Relaxed structures from a DFT study of interstitial Ga at the Lomer edge dislocation in Si (Fd-3m)

They can include metastable forms and reference structures, such as a clean host or a free molecule. Learned potentials proposed many of the starting structures, and made any amorphous part.

The defect in the dipole's cell (GaSi560, charge +1), relaxed in r2SCAN:
561
Lattice="19.118 -19.3038 -1.9265 19.1181 19.3038 1.9234 0 0 15.3992" pbc="T T T"
Si 19.204 -17.248 0
Si 21.219 -15.866 -0.001
Si 17.397 -15.838 0
Si 15.893 -11.678 0.001
Si 19.629 -11.738 -0.001
Si 23.468 -11.734 -0.002
Si 12.125 -11.554 0
Si 25.448 -10.371 -0.001
Si 10.193 -10.291 0
Si 14.049 -10.292 -0.001
Si 17.783 -10.318 -0.001
Si 21.551 -10.345 -0.001
Si 8.273 -6.472 0
Si 12.113 -6.472 -0.001
Si 15.823 -6.31 -0.001
Si 19.525 -6.195 -0.002
Si 23.39 -6.168 -0.002
Si 27.342 -6.046 0.003
Si 31.282 -6.046 0.003
Si 10.193 -5.238 -0.001
Si 6.49 -5.023 0
Si 13.895 -5.023 -0.001
Si 17.574 -4.815 -0.001
Si 21.389 -4.807 -0.001
Si 25.283 -4.742 0.002
Si 33.34 -4.743 0.002
Si 29.312 -4.601 0.025
Si 9.002 -1.245 -0.001
Si 11.383 -1.245 0
Si 5.413 -0.766 0
Si 14.972 -0.765 -0.001
Si 1.546 -0.71 0.001
Si 18.841 -0.71 0
Si 22.71 -0.667 0.002
Si 35.914 -0.666 0.001
Si 26.644 -0.536 0.013
Si 31.981 -0.536 0.012
Si 18.854 -18.592 1.924
Si 17.583 -14.482 1.924
Si 21.396 -14.496 1.923
Si 19.534 -13.105 1.923
Si 23.397 -13.136 1.923
Si 15.828 -12.992 1.924
Si 10.193 -9.01 1.924
Si 14.048 -9.008 1.924
Si 17.781 -8.983 1.924
Si 21.549 -8.955 1.923
Si 25.445 -8.938 1.925
Si 29.311 -8.929 1.923
Si 8.261 -7.746 1.925
Si 12.124 -7.746 1.924
Si 15.892 -7.622 1.924
Si 19.625 -7.561 1.924
Si 23.467 -7.57 1.923
Si 27.371 -7.49 1.927
Si 10.193 -3.992 1.924
Si 6.583 -3.722 1.925
Si 13.803 -3.722 1.924
Si 17.384 -3.46 1.923
Si 21.209 -3.437 1.924
Si 25.155 -3.343 1.924
Si 33.469 -3.343 1.925
Si 29.312 -3.112 1.926
Si 8.504 -2.478 1.924
Si 11.881 -2.478 1.925
Si 4.987 -2.098 1.925
Si 15.398 -2.098 1.924
Si 19.192 -2.053 1.924
Si 23.049 -2.021 1.924
Si 35.574 -2.021 1.924
Si 27.052 -1.899 1.926
Si 31.572 -1.9 1.926
Si 7.939 1.895 1.924
Si 12.446 1.894 1.924
Si 3.941 2.021 1.925
Si 16.446 2.021 1.924
Si 20.301 2.056 1.924
Si 24.094 2.105 1.928
Si 34.529 2.106 1.927
Si 27.621 2.481 1.928
Si 31.003 2.481 1.929
Si 10.193 3.11 1.924
Si 6.045 3.343 1.925
Si 14.34 3.342 1.924
Si 18.285 3.438 1.924
Si 22.108 3.465 1.926
Si 25.696 3.722 1.924
Si 32.927 3.723 1.924
Si 29.312 3.992 1.924
Si 8.256 7.482 1.925
Si 12.13 7.482 1.924
Si 16.036 7.569 1.925
Si 19.876 7.565 1.925
Si 23.611 7.626 1.925
Si 27.379 7.749 1.924
Si 10.193 8.924 1.925
Si 14.056 8.932 1.925
Si 17.953 8.957 1.925
Si 21.721 8.986 1.924
Si 25.455 9.011 1.923
Si 23.682 12.993 1.923
Si 16.115 13.135 1.924
Si 19.979 13.108 1.924
Si 18.115 14.497 1.925
Si 21.93 14.487 1.924
Si 19.204 -17.248 3.847
Si 21.219 -15.866 3.848
Si 17.397 -15.838 3.847
Si 15.893 -11.678 3.848
Si 19.629 -11.737 3.847
Si 23.467 -11.735 3.848
Si 12.125 -11.554 3.847
Si 25.446 -10.373 3.848
Si 10.193 -10.291 3.849
Si 14.049 -10.292 3.849
Si 17.783 -10.318 3.849
Si 21.552 -10.345 3.847
Si 8.273 -6.472 3.849
Si 12.113 -6.471 3.849
Si 15.823 -6.31 3.849
Si 19.526 -6.195 3.848
Si 23.392 -6.168 3.848
Si 27.347 -6.037 3.847
Si 31.276 -6.037 3.848
Si 10.193 -5.238 3.849
Si 6.49 -5.023 3.85
Si 13.896 -5.023 3.849
Si 17.574 -4.815 3.848
Si 21.39 -4.807 3.848
Si 25.284 -4.743 3.847
Si 33.339 -4.744 3.848
Si 29.312 -4.575 3.848
Si 9.002 -1.245 3.849
Si 11.383 -1.245 3.849
Si 5.412 -0.766 3.85
Si 14.972 -0.765 3.848
Si 1.544 -0.71 3.85
Si 18.842 -0.71 3.849
Si 22.714 -0.667 3.848
Si 35.909 -0.666 3.847
Si 26.658 -0.543 3.848
Si 31.966 -0.543 3.847
Si 7.546 0.545 3.849
Si 12.839 0.545 3.849
Si 3.606 0.668 3.85
Si 16.779 0.668 3.849
Si 20.651 0.711 3.848
Si 24.522 0.766 3.848
Si 34.102 0.767 3.847
Si 28.12 1.241 3.847
Si 30.503 1.241 3.848
Si 10.193 4.571 3.849
Si 6.17 4.74 3.849
Si 14.216 4.739 3.849
Si 18.108 4.808 3.849
Si 21.922 4.821 3.849
Si 25.606 5.026 3.848
Si 33.017 5.026 3.847
Si 29.312 5.24 3.848
Si 8.232 6.034 3.849
Si 12.154 6.034 3.849
Si 16.107 6.166 3.849
Si 19.97 6.198 3.849
Si 23.677 6.312 3.848
Si 27.39 6.473 3.848
Si 31.233 6.473 3.847
Si 17.956 10.348 3.849
Si 21.723 10.321 3.848
Si 25.456 10.295 3.848
Si 19.879 11.742 3.849
Si 23.613 11.681 3.848
Si 22.12 15.843 3.849
Si 18.296 15.867 3.85
Si 20.312 17.251 3.849
Si 14.06 10.365 3.851
Si 16.038 11.733 3.85
Si 12.134 11.814 3.853
Si 18.857 -18.591 5.772
Si 17.585 -14.48 5.769
Si 21.397 -14.495 5.772
Si 19.536 -13.103 5.772
Si 23.397 -13.136 5.773
Si 15.83 -12.989 5.773
Si 10.193 -9.011 5.774
Si 14.048 -9.008 5.774
Si 17.781 -8.983 5.774
Si 21.549 -8.955 5.773
Si 25.445 -8.938 5.771
Si 29.311 -8.929 5.772
Si 8.261 -7.746 5.774
Si 12.124 -7.746 5.774
Si 15.892 -7.622 5.774
Si 19.625 -7.561 5.773
Si 23.467 -7.57 5.772
Si 27.371 -7.489 5.768
Si 10.192 -3.992 5.774
Si 6.583 -3.722 5.774
Si 13.803 -3.722 5.774
Si 17.384 -3.46 5.773
Si 21.209 -3.437 5.772
Si 25.155 -3.343 5.77
Si 33.469 -3.343 5.771
Si 29.312 -3.111 5.769
Si 8.504 -2.477 5.774
Si 11.881 -2.478 5.774
Si 4.987 -2.098 5.775
Si 15.398 -2.097 5.773
Si 19.192 -2.053 5.773
Si 23.049 -2.021 5.772
Si 35.574 -2.021 5.771
Si 27.052 -1.899 5.769
Si 31.572 -1.899 5.769
Si 7.94 1.895 5.774
Si 12.446 1.895 5.774
Si 3.941 2.021 5.774
Si 16.445 2.021 5.773
Si 20.301 2.056 5.772
Si 24.094 2.105 5.768
Si 34.529 2.106 5.767
Si 27.62 2.481 5.766
Si 31.003 2.48 5.767
Si 10.192 3.11 5.774
Si 6.045 3.343 5.774
Si 14.34 3.342 5.774
Si 18.285 3.438 5.773
Si 22.108 3.465 5.772
Si 25.696 3.722 5.771
Si 32.927 3.723 5.771
Si 29.312 3.992 5.771
Si 8.256 7.482 5.774
Si 12.13 7.482 5.774
Si 16.037 7.568 5.774
Si 19.876 7.566 5.773
Si 23.611 7.626 5.772
Si 27.379 7.749 5.771
Si 10.193 8.925 5.774
Si 14.058 8.93 5.774
Si 17.953 8.957 5.774
Si 21.721 8.986 5.773
Si 25.455 9.011 5.773
Si 23.681 12.994 5.773
Si 16.114 13.135 5.774
Si 19.978 13.108 5.774
Si 18.114 14.497 5.774
Si 21.929 14.487 5.774
Si 19.205 -17.248 7.697
Si 21.221 -15.865 7.697
Si 17.404 -15.831 7.696
Si 15.893 -11.678 7.698
Si 19.629 -11.738 7.697
Si 23.468 -11.734 7.697
Si 12.126 -11.553 7.698
Si 25.448 -10.371 7.697
Si 10.193 -10.29 7.699
Si 14.05 -10.291 7.699
Si 17.783 -10.318 7.699
Si 21.551 -10.345 7.697
Si 8.273 -6.472 7.699
Si 12.113 -6.471 7.699
Si 15.823 -6.31 7.699
Si 19.525 -6.195 7.698
Si 23.391 -6.168 7.697
Si 27.342 -6.045 7.692
Si 31.282 -6.046 7.693
Si 10.193 -5.238 7.699
Si 6.49 -5.023 7.699
Si 13.896 -5.023 7.699
Si 17.574 -4.815 7.698
Si 21.389 -4.807 7.697
Si 25.284 -4.742 7.693
Si 33.34 -4.743 7.693
Si 29.312 -4.601 7.67
Si 9.002 -1.245 7.699
Si 11.383 -1.245 7.699
Si 5.413 -0.766 7.699
Si 14.972 -0.765 7.698
Si 1.546 -0.71 7.699
Si 18.841 -0.71 7.698
Si 22.71 -0.666 7.695
Si 35.914 -0.666 7.693
Si 26.644 -0.536 7.683
Si 31.981 -0.536 7.683
Si 7.546 0.545 7.699
Si 12.838 0.545 7.699
Si 3.607 0.669 7.699
Si 16.778 0.669 7.698
Si 20.648 0.712 7.697
Si 24.512 0.773 7.691
Si 34.113 0.774 7.69
Si 28.121 1.236 7.683
Si 30.502 1.235 7.684
Si 10.193 4.571 7.699
Si 6.17 4.74 7.699
Si 14.216 4.74 7.699
Si 18.108 4.808 7.698
Si 21.92 4.823 7.695
Si 25.604 5.029 7.692
Si 33.019 5.03 7.692
Si 29.312 5.245 7.692
Si 8.232 6.035 7.699
Si 12.154 6.034 7.699
Si 16.107 6.167 7.699
Si 19.969 6.199 7.698
Si 23.674 6.314 7.696
Si 27.389 6.475 7.697
Si 31.234 6.476 7.696
Si 17.956 10.347 7.699
Si 21.724 10.321 7.698
Si 25.456 10.295 7.698
Si 14.06 10.365 7.697
Si 16.038 11.733 7.699
Si 19.879 11.741 7.699
Si 23.613 11.681 7.698
Si 12.134 11.814 7.695
Si 22.12 15.843 7.698
Si 18.296 15.867 7.698
Si 20.312 17.251 7.698
Si 18.861 -18.588 9.623
Si 17.584 -14.479 9.623
Si 21.397 -14.495 9.623
Si 19.536 -13.103 9.623
Si 23.397 -13.135 9.622
Si 15.828 -12.99 9.624
Si 10.193 -9.01 9.624
Si 14.048 -9.008 9.624
Si 17.781 -8.983 9.623
Si 21.548 -8.955 9.622
Si 25.445 -8.937 9.622
Si 29.312 -8.93 9.622
Si 8.261 -7.746 9.624
Si 12.125 -7.746 9.624
Si 15.892 -7.622 9.623
Si 19.625 -7.561 9.623
Si 23.467 -7.571 9.621
Si 27.373 -7.489 9.619
Si 10.193 -3.992 9.624
Si 6.584 -3.723 9.624
Si 13.802 -3.722 9.624
Si 17.381 -3.46 9.623
Si 21.202 -3.439 9.622
Si 25.132 -3.351 9.624
Si 33.493 -3.352 9.624
Si 29.313 -3.136 9.6
Si 8.505 -2.477 9.624
Si 11.881 -2.478 9.624
Si 4.989 -2.098 9.624
Si 15.396 -2.097 9.623
Si 19.188 -2.052 9.623
Si 23.037 -2.018 9.621
Si 35.586 -2.018 9.62
Si 27.02 -1.899 9.597
Si 31.605 -1.898 9.597
Si 7.94 1.895 9.624
Si 12.446 1.895 9.624
Si 3.941 2.021 9.624
Si 16.445 2.021 9.623
Si 20.3 2.056 9.621
Si 24.087 2.113 9.61
Si 34.538 2.114 9.609
Si 27.618 2.495 9.584
Si 31.006 2.494 9.585
Si 10.192 3.11 9.624
Si 6.046 3.343 9.624
Si 14.339 3.343 9.624
Si 18.284 3.439 9.623
Si 22.102 3.472 9.621
Si 25.689 3.731 9.619
Si 32.935 3.731 9.618
Si 29.312 4.003 9.621
Si 8.256 7.482 9.624
Si 12.13 7.482 9.624
Si 16.036 7.569 9.624
Si 19.877 7.565 9.623
Si 23.611 7.625 9.622
Si 27.379 7.749 9.622
Si 10.193 8.925 9.623
Si 14.056 8.932 9.623
Si 17.953 8.957 9.624
Si 21.721 8.986 9.623
Si 25.455 9.011 9.623
Si 23.682 12.993 9.623
Si 16.115 13.135 9.624
Si 19.979 13.108 9.623
Si 18.116 14.497 9.623
Si 21.93 14.487 9.623
Si 19.205 -17.248 11.55
Si 21.221 -15.865 11.548
Si 15.893 -11.678 11.549
Si 19.629 -11.738 11.548
Si 23.468 -11.734 11.547
Si 12.126 -11.554 11.549
Si 25.448 -10.371 11.547
Si 10.193 -10.29 11.549
Si 14.05 -10.292 11.548
Si 17.783 -10.318 11.548
Si 21.552 -10.345 11.547
Si 8.273 -6.472 11.549
Si 12.113 -6.472 11.549
Si 15.822 -6.31 11.549
Si 19.524 -6.196 11.548
Si 23.387 -6.171 11.547
Si 27.343 -6.046 11.547
Si 31.282 -6.046 11.547
Si 10.193 -5.238 11.549
Si 6.49 -5.023 11.549
Si 13.895 -5.023 11.549
Si 17.573 -4.815 11.548
Si 21.388 -4.807 11.548
Si 25.28 -4.747 11.547
Si 33.344 -4.747 11.548
Si 29.312 -4.595 11.547
Si 9.002 -1.245 11.549
Si 11.383 -1.245 11.549
Ga 29.312 -1.197 11.547
Si 5.414 -0.766 11.55
Si 14.971 -0.765 11.548
Si 1.548 -0.71 11.55
Si 18.838 -0.71 11.548
Si 22.701 -0.672 11.548
Si 35.923 -0.671 11.547
Si 26.614 -0.528 11.547
Si 32.011 -0.527 11.547
Si 7.547 0.545 11.549
Si 12.838 0.545 11.549
Si 3.609 0.669 11.55
Si 16.777 0.669 11.548
Si 20.644 0.715 11.548
Si 24.473 0.802 11.548
Si 34.152 0.803 11.547
Si 28.084 1.311 11.547
Si 30.54 1.311 11.548
Si 10.193 4.572 11.549
Si 6.17 4.74 11.549
Si 14.216 4.74 11.549
Si 18.108 4.808 11.549
Si 21.922 4.823 11.548
Si 25.606 5.027 11.547
Si 33.017 5.028 11.547
Si 29.312 5.245 11.547
Si 8.232 6.035 11.549
Si 12.154 6.035 11.549
Si 16.106 6.167 11.549
Si 19.969 6.2 11.549
Si 23.677 6.313 11.548
Si 27.389 6.476 11.548
Si 31.234 6.477 11.547
Si 17.957 10.347 11.549
Si 21.724 10.321 11.548
Si 25.456 10.295 11.548
Si 14.06 10.366 11.548
Si 16.038 11.732 11.548
Si 19.879 11.741 11.548
Si 23.613 11.681 11.548
Si 12.132 11.815 11.546
Si 22.123 15.842 11.548
Si 18.303 15.865 11.548
Si 20.316 17.252 11.548
Si 17.404 -15.831 11.55
Si 18.857 -18.591 13.474
Si 17.585 -14.48 13.477
Si 21.397 -14.495 13.473
Si 19.536 -13.104 13.474
Si 23.397 -13.135 13.472
Si 15.83 -12.989 13.475
Si 10.193 -9.011 13.474
Si 14.048 -9.009 13.474
Si 17.781 -8.983 13.473
Si 21.548 -8.956 13.473
Si 25.445 -8.937 13.473
Si 29.312 -8.93 13.473
Si 8.261 -7.746 13.474
Si 12.124 -7.746 13.474
Si 15.892 -7.622 13.474
Si 19.625 -7.562 13.473
Si 23.467 -7.571 13.473
Si 27.373 -7.489 13.475
Si 10.193 -3.993 13.474
Si 6.584 -3.723 13.474
Si 13.802 -3.722 13.474
Si 17.381 -3.46 13.473
Si 21.202 -3.439 13.473
Si 25.132 -3.351 13.47
Si 33.492 -3.352 13.471
Si 29.313 -3.136 13.494
Si 8.505 -2.478 13.474
Si 11.881 -2.478 13.474
Si 4.989 -2.098 13.475
Si 15.396 -2.097 13.473
Si 19.189 -2.052 13.473
Si 23.038 -2.018 13.474
Si 35.586 -2.018 13.474
Si 27.02 -1.898 13.497
Si 31.605 -1.899 13.497
Si 7.94 1.895 13.474
Si 12.446 1.895 13.474
Si 3.941 2.021 13.475
Si 16.445 2.021 13.474
Si 20.3 2.056 13.475
Si 24.087 2.113 13.486
Si 34.537 2.114 13.485
Si 27.618 2.495 13.51
Si 31.007 2.494 13.511
Si 10.192 3.11 13.474
Si 6.046 3.343 13.474
Si 14.34 3.342 13.474
Si 18.284 3.439 13.474
Si 22.102 3.472 13.476
Si 25.689 3.731 13.476
Si 32.935 3.731 13.475
Si 29.313 4.002 13.474
Si 8.257 7.482 13.474
Si 12.13 7.482 13.474
Si 16.036 7.569 13.474
Si 19.877 7.565 13.474
Si 23.611 7.625 13.473
Si 27.379 7.75 13.473
Si 10.193 8.925 13.474
Si 14.056 8.932 13.474
Si 17.953 8.957 13.474
Si 21.721 8.986 13.473
Si 25.455 9.011 13.473
Si 23.682 12.993 13.473
Si 16.118 13.132 13.474
Si 19.98 13.107 13.474
Si 18.117 14.496 13.473
Si 21.93 14.487 13.473
Si 7.546 0.545 15.399
Si 12.838 0.545 15.399
Si 3.607 0.668 15.4
Si 16.778 0.669 15.398
Si 20.648 0.712 15.399
Si 24.512 0.773 15.405
Si 34.113 0.774 15.403
Si 28.121 1.236 15.411
Si 30.503 1.235 15.412
Si 10.193 4.571 15.399
Si 6.17 4.74 15.399
Si 14.216 4.74 15.399
Si 18.108 4.808 15.399
Si 21.921 4.823 15.402
Si 25.604 5.029 15.403
Si 33.019 5.03 15.402
Si 29.312 5.245 15.403
Si 8.232 6.035 15.399
Si 12.154 6.034 15.399
Si 16.106 6.167 15.399
Si 19.969 6.199 15.399
Si 23.674 6.314 15.399
Si 27.389 6.475 15.398
Si 31.234 6.476 15.397
Si 17.957 10.346 15.399
Si 21.724 10.32 15.398
Si 25.456 10.294 15.398
Si 14.06 10.366 15.399
Si 16.039 11.732 15.4
Si 19.879 11.741 15.399
Si 23.613 11.681 15.398
Si 12.132 11.814 15.402
Si 22.122 15.842 15.398
Si 18.303 15.865 15.399
Si 20.316 17.252 15.398
